Calculated properties

## AlH3I* → AlH3* + I*, Al/Cu-terminated η2-CuAl(001), axes b < c < a
harmonic transition-state theory on r2SCAN+rVV10//rev-vdW-DF2 results
remark: the same calculation in rev-vdW-DF2 missed its lab check on barriers
log10 k_fwd (s⁻¹) at 200 °C: 8.5
log10 k_fwd (s⁻¹) at 300 °C: 9.1
log10 k_fwd (s⁻¹) at 400 °C: 9.6
base-10 logarithm of the per-site reverse rate constant in s⁻¹ at 300 °C and unit coverages: 9.4

## reaction Ni(CH3CH(CH2)CH3)(tmeda)Cl* → Ni(CH3C(CH2)CH3)(tmeda)Cl* + H* on Al-terminated Ni2Al3(10-11), tmeda: tetramethylethylenediamine
harmonic transition-state theory on rev-vdW-DF2 results
remark: this method missed its lab check on barriers; further bonds break past the saddle
log10 k_fwd (s⁻¹) at 200 °C: 5.6
log10 k_fwd (s⁻¹) at 300 °C: 6.9
log10 k_fwd (s⁻¹) at 400 °C: 7.9

## CH3CH2OH(ads) → CH2CH2OH(ads) + H(ads) on acetylacetonate-covered Ir(111) (3.1 ligands/nm²), 1.61 nm² cell, acac: acetylacetonate
harmonic transition-state theory on r2SCAN+rVV10//rev-vdW-DF2 results
remark: the same calculation in rev-vdW-DF2 missed its lab check on clean surfaces' barriers; the layer has a lower arrangement that the search missed; the layer rearranges into a higher form than its reference, and a lower one may exist; the search may have missed a lower arrangement of the layer
log10 k_fwd (s⁻¹) at 200 °C: 1.8
log10 k_fwd (s⁻¹) at 300 °C: 3.6
log10 k_fwd (s⁻¹) at 400 °C: 4.9
log10 γ (reaction probability per gas-phase collision with the surface, no blocking by the layer, 300 °C): -8.6

## formation of 2 NH2* from N2H4* on Rh(111) at a precoverage of 3.0 PF3 nm⁻², 1.01 nm² cell
harmonic transition-state theory on r2SCAN+rVV10//rev-vdW-DF2 results
remark: the same calculation in rev-vdW-DF2 missed its lab check on clean surfaces' barriers; the slab's lower magnetic state isn't used
log10 k_fwd (s⁻¹) at 200 °C: 8.1
log10 k_fwd (s⁻¹) at 300 °C: 9.0
log10 k_fwd (s⁻¹) at 400 °C: 9.7
base-10 logarithm of the per-site reverse rate constant in s⁻¹ at 300 °C and unit coverages: -3.0

## SiI3CH2CHCH2* → CH2CHCH2* + SiI3* step on the Ni/Si-terminated NiSi(010) slab (bulk axes ordered b < a < c)
harmonic transition-state theory on rev-vdW-DF2 results
remark: this method missed its lab check on barriers; only an estimate, as no saddle converged
log10 k_fwd (s⁻¹) at 200 °C: 7.5
log10 k_fwd (s⁻¹) at 300 °C: 8.7
log10 k_fwd (s⁻¹) at 400 °C: 9.5
log10 of the reactive sticking probability at 300 °C: 0.0

## reaction Ru(CH2CHCH2)2(cod)* → Ru(CH2CHCH2)(CH2CHCH)(cod)* + H* on Ru(0001) precovered with 10.1 H per nm², 1.59 nm² cell, cod: 1,5-cyclooctadiene
harmonic transition-state theory on RPBE//rev-vdW-DF2 results
remark: the search may have missed a lower arrangement of the layer; the barrier may be too low, as DFT didn't follow the whole path; may be too fast, as any rise to the separated fragments isn't counted; the reactant is unbound in this method, so this means little
log10 k_fwd (s⁻¹) at 200 °C: 6.5
log10 k_fwd (s⁻¹) at 300 °C: 7.5
log10 k_fwd (s⁻¹) at 400 °C: 8.2

## dissociation of adsorbed cyclo[C(CO)CHCHCHCH] into cyclo[C(CO)CCHCHCH]* and H* on Pt(111)
harmonic transition-state theory on RPBE//rev-vdW-DF2 results
log10 k_fwd (s⁻¹) at 200 °C: 1.7
log10 k_fwd (s⁻¹) at 300 °C: 3.8
log10 k_fwd (s⁻¹) at 400 °C: 5.4
base-10 logarithm of the per-site reverse rate constant in s⁻¹ at 300 °C and unit coverages: 6.5
log10 of the reactive sticking probability at 300 °C: -3.4

## loss of one H atom from adsorbed CH2CN to the Hf/N-terminated HfN(100) surface, leaving CHCN* and H*
harmonic transition-state theory on rev-vdW-DF2 results
remark: this method missed its lab check on barriers
log10 k_fwd (s⁻¹) at 200 °C: 1.0
log10 k_fwd (s⁻¹) at 300 °C: 3.1
log10 k_fwd (s⁻¹) at 400 °C: 4.5
base-10 logarithm of the per-site reverse rate constant in s⁻¹ at 300 °C and unit coverages: 3.1

## surface reaction NH3_ads + O_ads → NH2_ads + OH_ads on Si-terminated Mo5Si3(110)
harmonic transition-state theory on optB88-vdW//rev-vdW-DF2 results
remark: the same calculation in rev-vdW-DF2 missed its lab check on barriers; the barrier may be too low, as DFT didn't follow the whole path
log10 of the forward rate constant in site⁻¹ s⁻¹ at 200 °C and unit coverages: 3.3
log10 of the forward rate constant in site⁻¹ s⁻¹ at 300 °C and unit coverages: 4.8
log10 of the forward rate constant in site⁻¹ s⁻¹ at 400 °C and unit coverages: 5.8
base-10 logarithm of the per-site reverse rate constant in s⁻¹ at 300 °C and unit coverages: 4.2

## the reaction Al(C2H5)3* + RuCl4* → Al(C2H5)3Cl* + RuCl3* on Al/Ru-terminated RuAl(110)
harmonic transition-state theory on RPBE//rev-vdW-DF2 results
remark: close to its periodic image, so may depend on the cell's size; the path's real top is probably higher; only an estimate, as no saddle converged; further bonds break past the saddle
log10 of the forward rate constant in site⁻¹ s⁻¹ at 200 °C and unit coverages: -12.2
log10 of the forward rate constant in site⁻¹ s⁻¹ at 300 °C and unit coverages: -7.8
log10 of the forward rate constant in site⁻¹ s⁻¹ at 400 °C and unit coverages: -4.8

## reaction Cu(hfac)(cod)* → Cu(cyclo[CH2CH2CHCHCH2CHCHCH])(hfac)* + H* on Al/Cu-terminated θ-CuAl2(101), cod: 1,5-cyclooctadiene, hfac: hexafluoroacetylacetonate
harmonic transition-state theory on r2SCAN+rVV10//rev-vdW-DF2 results
remark: the same calculation in rev-vdW-DF2 missed its lab check on barriers; it probably has a faster way to split; further bonds break past the saddle
log10 k_fwd (s⁻¹) at 200 °C: 0.2
log10 k_fwd (s⁻¹) at 300 °C: 2.4
log10 k_fwd (s⁻¹) at 400 °C: 4.0
log10 of the reactive sticking probability at 300 °C: 0.0

## decomposition Al(N(CH3)2)3(a) → Al(N(CH3)2)2(a) + N(CH3)2(a) on pre-covered Al/Sc-terminated Al3Sc(111), 7.9 Br nm⁻², 2.03 nm² cell
harmonic transition-state theory on r2SCAN+rVV10//rev-vdW-DF2 results
remark: the same calculation in rev-vdW-DF2 missed its lab check on clean surfaces' barriers; the surface itself rearranges; the layer rearranges into a higher form than its reference, and a lower one may exist; only an estimate, as no saddle converged; may be too fast, as any rise to the separated fragments isn't counted
log10 k_fwd (s⁻¹) at 200 °C: -12.1
log10 k_fwd (s⁻¹) at 300 °C: -8.1
log10 k_fwd (s⁻¹) at 400 °C: -5.3
log10 γ (reaction probability per gas-phase collision with the surface, no blocking by the layer, 300 °C): -18.8

## reaction MoHCp(CO)3* → MoH(cyclo[CCHCHCHCH])(CO)3* + H* on Mo(110) precovered with 9.1 CO per nm², 1.75 nm² cell
harmonic transition-state theory on RPBE//rev-vdW-DF2 results
remark: the barrier may be too high, as the path starts above the reactants' lowest state; a lower path, on which other bonds change too, may exist; may be too fast, as any rise to the separated fragments isn't counted
log10 k_fwd (s⁻¹) at 200 °C: -19.4
log10 k_fwd (s⁻¹) at 300 °C: -13.6
log10 k_fwd (s⁻¹) at 400 °C: -9.6

## the reaction Al(N(CH3)2)3* → Al(N(CH3)2)2* + N(CH3)2* on Al/Ni-terminated NiAl(110) precovered with 4.3 N(CH3)2 per nm², 1.64 nm² cell
harmonic transition-state theory on optB88-vdW//rev-vdW-DF2 results
remark: the same calculation in rev-vdW-DF2 missed its lab check on clean surfaces' barriers; the barrier may be far too high, as the path may not begin at the reactant's lowest pose; the saddle has no imaginary mode on a rigid slab; the layer rearranges into a higher form than its reference, and a lower one may exist; the search may have missed a lower arrangement of the layer; may be too fast, as any rise to the separated fragments isn't counted
log10 k_fwd (s⁻¹) at 200 °C: -18.0
log10 k_fwd (s⁻¹) at 300 °C: -13.5
log10 k_fwd (s⁻¹) at 400 °C: -10.3
log10 γ (reaction probability per gas-phase collision with the surface, no blocking by the layer, 300 °C): -23.1

## the reaction WF6* + AlH3* → WF5* + AlH3F* on W(110)
harmonic transition-state theory on optB88-vdW//rev-vdW-DF2 results
remark: the same calculation in rev-vdW-DF2 missed its lab check on barriers; an adsorbed state has a lower form, perhaps behind a barrier; the path may rise further; only an estimate, as no saddle converged
log10 of the forward rate constant in site⁻¹ s⁻¹ at 200 °C and unit coverages: 9.6
log10 of the forward rate constant in site⁻¹ s⁻¹ at 300 °C and unit coverages: 10.0
log10 of the forward rate constant in site⁻¹ s⁻¹ at 400 °C and unit coverages: 10.2

## the reaction Ti(CH3)(NH2)Cp2* + H* → Ti(NH2)Cp2* + CH4* on N/Ti-terminated TiN(100)
harmonic transition-state theory on RPBE//rev-vdW-DF2 results
log10 of the forward rate constant in site⁻¹ s⁻¹ at 200 °C and unit coverages: 3.2
log10 of the forward rate constant in site⁻¹ s⁻¹ at 300 °C and unit coverages: 4.9
log10 of the forward rate constant in site⁻¹ s⁻¹ at 400 °C and unit coverages: 6.1
base-10 logarithm of the per-site reverse rate constant in s⁻¹ at 300 °C and unit coverages: -3.5

## elementary step SiH2I2* → SiHI2* + H* on tetragonal MoSi2(112) (Si termination) with CO pre-adsorbed at 9.7 per nm², 1.24 nm² cell
harmonic transition-state theory on r2SCAN+rVV10//rev-vdW-DF2 results
remark: the same calculation in rev-vdW-DF2 missed its lab check on clean surfaces' barriers; the surface itself rearranges; the layer rearranges into a lower form than its reference; an adsorbed state may be short-lived; the layer has a lower arrangement that the search missed; counts from the reactant's rearranged layer; the top may be too high, as its layer is in a higher form than the reactant's; may include a further rebuilding of the surface
log10 k_fwd (s⁻¹) at 200 °C: -28.0
log10 k_fwd (s⁻¹) at 300 °C: -20.8
log10 k_fwd (s⁻¹) at 400 °C: -15.7

## cyclo[CH(CH3)CH2N(CH3)2SiO]* → SiN(CH2CH(CH3)(O))(CH3)2* over the (111)-oriented Ni surface
harmonic transition-state theory on rev-vdW-DF2 results
remark: this method missed its lab check on barriers
log10 k_fwd (s⁻¹) at 200 °C: -1.7
log10 k_fwd (s⁻¹) at 300 °C: 0.7
log10 k_fwd (s⁻¹) at 400 °C: 2.4
log10(k_rev/s⁻¹) at 300 °C: 10.2

## reaction Al(C2H5)3* + ZrF4* → Al(C2H5)3F* + ZrF3* on D0₂₃-structured ZrAl3(110) with Al termination
harmonic transition-state theory on rev-vdW-DF2 results
remark: this method missed its lab check on barriers; the barrier may be too low, as DFT didn't follow the whole path
log10 of the forward rate constant in site⁻¹ s⁻¹ at 200 °C and unit coverages: -2.0
log10 of the forward rate constant in site⁻¹ s⁻¹ at 300 °C and unit coverages: 0.9
log10 of the forward rate constant in site⁻¹ s⁻¹ at 400 °C and unit coverages: 3.0
base-10 logarithm of the per-site reverse rate constant in s⁻¹ at 300 °C and unit coverages: 5.8

## Cl loss from SiBrCl3* to give SiBrCl2* and Cl* on the Si-terminated (210) facet of HfSi (axis convention b < c < a)
harmonic transition-state theory on optB88-vdW//rev-vdW-DF2 results
remark: the same calculation in rev-vdW-DF2 missed its lab check on barriers
log10 k_fwd (s⁻¹) at 200 °C: 8.7
log10 k_fwd (s⁻¹) at 300 °C: 9.3
log10 k_fwd (s⁻¹) at 400 °C: 9.8
base-10 logarithm of the per-site reverse rate constant in s⁻¹ at 300 °C and unit coverages: -11.4
log10 of the reactive sticking probability at 300 °C: -0.5

## MoO2Cl–Cl bond-breaking step MoO2Cl2* → MoO2Cl* + Cl* on Si-terminated Mo3Si(110) with 7.4 CH3 nm⁻² preadsorbed, 1.35 nm² cell
harmonic transition-state theory on RPBE//rev-vdW-DF2 results
remark: the surface itself rearranges; the layer rearranges into a higher form than its reference, and a lower one may exist; the layer has a lower arrangement that the search missed; the saddle has no imaginary mode on a rigid slab; may be too fast, as any rise to the separated fragments isn't counted; the reactant is unbound in this method, so this means little
log10 k_fwd (s⁻¹) at 200 °C: 4.5
log10 k_fwd (s⁻¹) at 300 °C: 5.9
log10 k_fwd (s⁻¹) at 400 °C: 6.9

## the reaction SiH3Cl* → SiH2Cl* + H* on Si-terminated CoSi2(111) precovered with 0.7 iPr-dad per nm², 1.49 nm² cell, iPr-dad: 1,4-diisopropyl-1,4-diazabutadiene
harmonic transition-state theory on RPBE//rev-vdW-DF2 results
remark: the saddle is mainly another motion than the bond's breaking; DFT didn't follow the whole path; the reactant is unbound in this method, so this means little
log10 k_fwd (s⁻¹) at 200 °C: 8.2
log10 k_fwd (s⁻¹) at 300 °C: 8.9
log10 k_fwd (s⁻¹) at 400 °C: 9.3

## loss of one H atom from adsorbed CH2CH to the Si/Ti-terminated Ti5Si3(0001) surface, leaving CH2C* and H*
harmonic transition-state theory on rev-vdW-DF2 results
remark: this method missed its lab check on barriers; the program warned about an electronic state
log10 k_fwd (s⁻¹) at 200 °C: 5.2
log10 k_fwd (s⁻¹) at 300 °C: 6.6
log10 k_fwd (s⁻¹) at 400 °C: 7.7

## reaction TaCp(NH)(CO)* → TaCp(NH)* + CO* on N-terminated ε-TaN(10-11)
harmonic transition-state theory on RPBE//rev-vdW-DF2 results
log10 k_fwd (s⁻¹) at 200 °C: 2.4
log10 k_fwd (s⁻¹) at 300 °C: 4.4
log10 k_fwd (s⁻¹) at 400 °C: 5.7
base-10 logarithm of the per-site reverse rate constant in s⁻¹ at 300 °C and unit coverages: 8.8